| formula | symmetry | method | shortest C–neighbor distance in the first coordination shell [Å] | first-shell C bond distance (max.) [Å] |
|---|---|---|---|---|
| HfTiMo2C4 | C2/m | r2SCAN | 2.114 | 2.339 |
| CPb3 | Pm | PBEsol | 1.286 | 2.289 |
| PbGeCO6 | P2 | PBE | 1.394 | 1.402 |
| Ti5NbC3N3 | Cm | r2SCAN | 2.066 | 2.177 |
| Hf2CN | C2 | PBE | 2.280 | 2.303 |
| Ge7C | C2/m | PBEsol | 2.041 | 2.089 |